When Cu<sub>2</sub>BaSb<sub>2</sub> [I4/mmm] is calculated with DFT-r2SCAN, the √⟨v_F²⟩ is 7.34 10⁵ m/s and the intermediate-to-minimum plasma frequency ratio is 2.7.

We ran DFT-r2SCAN on 1T-tantalum disulfide and found that its √⟨v_F²⟩ is 5.97 10⁵ m/s and its average in-plane plasma frequency (r2SCAN) is 5.75 eV.

We ran DFT-r2SCAN on Fe2IrPt [I4/mmm, no. 139] and found that its √⟨v_F²⟩ is 4.72 10⁵ m/s.

We ran DFT-r2SCAN on Ni<sub>2</sub>Y<sub>3</sub> [C2/m] and found that its √⟨v_F²⟩ is 2.89 10⁵ m/s.

When Pt<sub>2</sub>LiSb [Fm-3m] is calculated with DFT-r2SCAN, the √⟨v_F²⟩ is 7.65 10⁵ m/s.

We ran DFT-r2SCAN on AlMo<sub>2</sub>Ti [Fm-3m] and found that its √⟨v_F²⟩ is 3.37 10⁵ m/s.

We ran DFT-r2SCAN on YCaSe<sub>4</sub> [P4mm] and found that its √⟨v_F²⟩ is 7.02 10⁵ m/s and its difference between the largest and smallest ω<sub>p</sub> from the r²SCAN meta-GGA is 4.40 eV.

When YB2C2 [P4/mbm] is calculated with DFT-r2SCAN, the √⟨v_F²⟩ is 7.59 10⁵ m/s and the intermediate-to-minimum plasma frequency ratio is 1.0.